Calculated properties

At the r2SCAN+rVV10 shifted to the HSE06 gap level, La2 Na3 Pu1 S6 (C2/m, #12) shows a principal refractive index at 589 nm (axis nearly normal to the ab plane) of 2.11, a real part of the refractive index for E ∥ b at 589 nm of 2.28 and a principal refractive index at 589 nm (3° from a) of 2.29.

According to r2SCAN meta-GGA, Mg3Au (P-3c1) has a CIE L* of 88, a CIELAB a* (+ red, − green) of -2, a b* coordinate in CIELAB colour space of 0.00 and a C* of 2.